First-principles data

## Rb2NaRhI6 (space group P-3m1)
PET-MAD-S 1.6 (machine-learned potential) results
C$_{44}$: 1.45 GPa
ω$_{max}$(Γ) of the simulation cell: 208.1 cm⁻¹
Hill-averaged Poisson ratio: 0.306
polycrystalline longitudinal sound velocity: 1.843 km/s
transverse acoustic velocity v$_{T}$ in polycrystalline form: 0.974 km/s
Debye temperature from elastic constants: 93.89 K

## Ta$_{2}$NbSi$_{2}$C$_{5}$ (space group P3m1)
PET-MAD-S 1.6 (machine-learned potential) results
C$_{44}$: 83.65 GPa
Hill-averaged Poisson ratio: 0.283
polycrystalline longitudinal sound velocity: 6.833 km/s
transverse acoustic velocity v$_{T}$ in polycrystalline form: 3.759 km/s
Debye temperature from elastic constants: 536.0 K

## In$_{3}$Ga$_{2}$AlP$_{6}$ (space group P-4m2)
PET-OMat-S (machine-learned potential) results
C$_{44}$: 48.67 GPa
Hill-averaged Poisson ratio: 0.269
empirical Vickers hardness estimate: 5.653 GPa
polycrystalline longitudinal sound velocity: 5.371 km/s
transverse acoustic velocity v$_{T}$ in polycrystalline form: 3.022 km/s
Debye temperature from elastic constants: 349.4 K

## Li$_{4}$HfS$_{4}$ (space group I-42m)
SevenNet-l3i5 (machine-learned potential) results
C$_{44}$: 11.93 GPa
Hill-averaged Poisson ratio: 0.274
polycrystalline longitudinal sound velocity: 3.902 km/s
transverse acoustic velocity v$_{T}$ in polycrystalline form: 2.176 km/s
Debye temperature from elastic constants: 255.5 K

## ZnAlSbS (space group R3m)
PET-OMat-S (machine-learned potential) results
C$_{44}$: 25.53 GPa
Hill-averaged Poisson ratio: 0.272
polycrystalline longitudinal sound velocity: 4.610 km/s
transverse acoustic velocity v$_{T}$ in polycrystalline form: 2.581 km/s
Debye temperature from elastic constants: 290.9 K

## Sc$_{3}$Ru$_{2}$Si (space group P4/mmm)
PET-OMat-S (machine-learned potential) results
C$_{44}$: 59.10 GPa
Hill-averaged Poisson ratio: 0.296
polycrystalline longitudinal sound velocity: 5.828 km/s
transverse acoustic velocity v$_{T}$ in polycrystalline form: 3.138 km/s
Debye temperature from elastic constants: 406.6 K

## PbZnS2 (space group R-3m)
DFT-PBEsol results
C$_{44}$: 31.47 GPa
Hill-averaged Poisson ratio: 0.360
polycrystalline longitudinal sound velocity: 3.959 km/s
transverse acoustic velocity v$_{T}$ in polycrystalline form: 1.851 km/s
Debye temperature from elastic constants: 227.3 K

## rhombohedral scandium fluoride (space group R-3c)
DFT-PBEsol results
C$_{44}$: 47.61 GPa
ω$_{max}$(Γ) of the simulation cell: 637.4 cm⁻¹
Hill-averaged Poisson ratio: 0.108
polycrystalline longitudinal sound velocity: 5.174 km/s
transverse acoustic velocity v$_{T}$ in polycrystalline form: 3.430 km/s
Debye temperature from elastic constants: 441.1 K

## BaAuZn$_{3}$ (space group I4mm)
PET-MAD-S 1.6 (machine-learned potential) results
C$_{44}$: 24.67 GPa
Hill-averaged Poisson ratio: 0.354
polycrystalline longitudinal sound velocity: 3.140 km/s
transverse acoustic velocity v$_{T}$ in polycrystalline form: 1.492 km/s
Debye temperature from elastic constants: 177.5 K

## Mg$_{3}$Cu$_{2}$Sn (space group P4/mmm)
PET-OMAD-S (machine-learned potential) results
C$_{44}$: 17.07 GPa
Hill-averaged Poisson ratio: 0.344
polycrystalline longitudinal sound velocity: 4.157 km/s
transverse acoustic velocity v$_{T}$ in polycrystalline form: 2.028 km/s
Debye temperature from elastic constants: 259.9 K

## Y2HfP3 (space group P-3m1)
PET-OMAD-S (machine-learned potential) results
C$_{44}$: 95.46 GPa
Hill-averaged Poisson ratio: 0.232
polycrystalline longitudinal sound velocity: 5.628 km/s
transverse acoustic velocity v$_{T}$ in polycrystalline form: 3.326 km/s
Debye temperature from elastic constants: 403.0 K

## CdZn$_{3}$STe$_{3}$ (space group R3m)
PET-MAD-S 1.6 (machine-learned potential) results
C$_{44}$: 19.33 GPa
Hill-averaged Poisson ratio: 0.303
polycrystalline longitudinal sound velocity: 3.795 km/s
transverse acoustic velocity v$_{T}$ in polycrystalline form: 2.016 km/s
Debye temperature from elastic constants: 221.9 K

## Cd4ZnSeTe4 (space group R3m)
Stillinger-Weber (force field) results
C$_{44}$: 18.86 GPa
Hill-averaged Poisson ratio: 0.300
polycrystalline longitudinal sound velocity: 3.610 km/s
transverse acoustic velocity v$_{T}$ in polycrystalline form: 1.929 km/s
Debye temperature from elastic constants: 203.2 K

## Cd$_{3}$Be$_{2}$SSe$_{4}$ (space group R3m)
SevenNet-l3i5 (machine-learned potential) results
C$_{44}$: 12.77 GPa
Hill-averaged Poisson ratio: 0.359
polycrystalline longitudinal sound velocity: 3.747 km/s
transverse acoustic velocity v$_{T}$ in polycrystalline form: 1.756 km/s
Debye temperature from elastic constants: 203.9 K

## Al$_{4}$BAs$_{5}$ (space group R3m)
SevenNet-0 (machine-learned potential) results
C$_{44}$: 29.44 GPa
Hill-averaged Poisson ratio: 0.298
empirical Vickers hardness estimate: 4.859 GPa
polycrystalline longitudinal sound velocity: 5.418 km/s
transverse acoustic velocity v$_{T}$ in polycrystalline form: 2.906 km/s
Debye temperature from elastic constants: 347.4 K

## Cd$_{3}$Be$_{2}$SeTe$_{4}$ (space group I-4m2)
PET-OMat-S+D3(BJ) (machine-learned potential) results
C$_{44}$: 19.00 GPa
Hill-averaged Poisson ratio: 0.340
polycrystalline longitudinal sound velocity: 3.591 km/s
transverse acoustic velocity v$_{T}$ in polycrystalline form: 1.770 km/s
Debye temperature from elastic constants: 195.4 K

## Cd$_{4}$Zn$_{4}$S$_{5}$Se$_{3}$ (space group R3m)
PET-OMAD-S (machine-learned potential) results
C$_{44}$: 17.96 GPa
Hill-averaged Poisson ratio: 0.343
polycrystalline longitudinal sound velocity: 4.265 km/s
transverse acoustic velocity v$_{T}$ in polycrystalline form: 2.084 km/s
Debye temperature from elastic constants: 244.7 K

## MgSc$_{2}$SiO$_{6}$ (space group R-3)
MACE-MPA-0 (machine-learned potential) results
C$_{44}$: 75.70 GPa
Hill-averaged Poisson ratio: 0.235
polycrystalline longitudinal sound velocity: 8.246 km/s
transverse acoustic velocity v$_{T}$ in polycrystalline form: 4.855 km/s
Debye temperature from elastic constants: 738.6 K

## CdSnTeO$_{6}$ (space group P312)
SevenNet-l3i5 (machine-learned potential) results
C$_{44}$: 27.87 GPa
Hill-averaged Poisson ratio: 0.325
polycrystalline longitudinal sound velocity: 5.042 km/s
transverse acoustic velocity v$_{T}$ in polycrystalline form: 2.566 km/s
Debye temperature from elastic constants: 358.7 K

## Ni$_{3}$Al$_{2}$Bi (space group P-6m2)
SevenNet-0 (machine-learned potential) results
C$_{44}$: 24.95 GPa
Hill-averaged Poisson ratio: 0.358
polycrystalline longitudinal sound velocity: 4.581 km/s
transverse acoustic velocity v$_{T}$ in polycrystalline form: 2.157 km/s
Debye temperature from elastic constants: 286.2 K

## TaCuGa2 (space group P4/mmm)
PET-OMAD-S (machine-learned potential) results
C$_{44}$: 71.71 GPa
Hill-averaged Poisson ratio: 0.296
polycrystalline longitudinal sound velocity: 4.525 km/s
transverse acoustic velocity v$_{T}$ in polycrystalline form: 2.435 km/s
Debye temperature from elastic constants: 332.3 K

## CrPt$_{5}$ (space group P-62m)
SevenNet-l3i5 (machine-learned potential) results
remark: not the ground state
C$_{44}$: 46.30 GPa
Hill-averaged Poisson ratio: 0.383
polycrystalline longitudinal sound velocity: 3.885 km/s
transverse acoustic velocity v$_{T}$ in polycrystalline form: 1.695 km/s
Debye temperature from elastic constants: 229.7 K

## Sr$_{3}$NF$_{3}$ (space group Pm-3m)
DFT-r2SCAN results
C$_{44}$: 33.76 GPa
Hill-averaged Poisson ratio: 0.233
polycrystalline longitudinal sound velocity: 5.476 km/s
transverse acoustic velocity v$_{T}$ in polycrystalline form: 3.233 km/s
Debye temperature from elastic constants: 396.0 K

## CaRhNiGa$_{2}$ (space group I-4m2)
SevenNet-l3i5 (machine-learned potential) results
C$_{44}$: 22.52 GPa
Hill-averaged Poisson ratio: 0.384
polycrystalline longitudinal sound velocity: 4.264 km/s
transverse acoustic velocity v$_{T}$ in polycrystalline form: 1.852 km/s
Debye temperature from elastic constants: 237.6 K

## CsPtO$_{6}$I (space group P312)
MACE-MPA-0 (machine-learned potential) results
C$_{44}$: 3.75 GPa
Hill-averaged Poisson ratio: 0.308
polycrystalline longitudinal sound velocity: 2.957 km/s
transverse acoustic velocity v$_{T}$ in polycrystalline form: 1.556 km/s
Debye temperature from elastic constants: 194.0 K

## Cs$_{6}$OTe$_{2}$ (space group Fm-3m)
DFT-PBEsol results
C$_{44}$: 9.11 GPa
Hill-averaged Poisson ratio: 0.230
polycrystalline longitudinal sound velocity: 2.278 km/s
transverse acoustic velocity v$_{T}$ in polycrystalline form: 1.350 km/s
Debye temperature from elastic constants: 129.2 K

## ZrGaSi2 (space group I4/mmm)
PET-OMAD-S (machine-learned potential) results
C$_{44}$: 48.65 GPa
Hill-averaged Poisson ratio: 0.289

## Ti$_{2}$InSb$_{3}$ (space group P-4m2)
PET-OMAD-S (machine-learned potential) results
C$_{44}$: 49.84 GPa
Hill-averaged Poisson ratio: 0.253
polycrystalline longitudinal sound velocity: 4.717 km/s
transverse acoustic velocity v$_{T}$ in polycrystalline form: 2.713 km/s
Debye temperature from elastic constants: 323.8 K

## ordered Hf$_{0.5}$Zr$_{0.5}$N (space group P-3m1)
SevenNet-0 (machine-learned potential) results
C$_{44}$: 100.5 GPa
Hill-averaged Poisson ratio: 0.320
polycrystalline longitudinal sound velocity: 6.241 km/s
transverse acoustic velocity v$_{T}$ in polycrystalline form: 3.211 km/s
Debye temperature from elastic constants: 467.8 K

## Ti3Co2Cu3 (space group P-62m)
EAM (force field) results
C$_{44}$: 67.77 GPa
Hill-averaged Poisson ratio: 0.357
polycrystalline longitudinal sound velocity: 4.683 km/s
transverse acoustic velocity v$_{T}$ in polycrystalline form: 2.208 km/s
Debye temperature from elastic constants: 303.8 K

## MgScPtAg (space group F-43m)
DFT-r2SCAN results
C$_{44}$: 52.78 GPa
Hill-averaged Poisson ratio: 0.345
polycrystalline longitudinal sound velocity: 4.295 km/s
transverse acoustic velocity v$_{T}$ in polycrystalline form: 2.087 km/s
Debye temperature from elastic constants: 268.5 K

## Pb$_{3}$GeSn$_{2}$ (space group P3m1)
PET-OMat-S (machine-learned potential) results
C$_{44}$: 10.78 GPa
Hill-averaged Poisson ratio: 0.332
polycrystalline longitudinal sound velocity: 2.638 km/s
transverse acoustic velocity v$_{T}$ in polycrystalline form: 1.323 km/s
Debye temperature from elastic constants: 131.5 K